orthorhombic LiMnO4Rh in Imma, no. 74, element: Li by r²SCAN → calculated energy gap Eg of the framework with all Li atoms removed 0.00 eV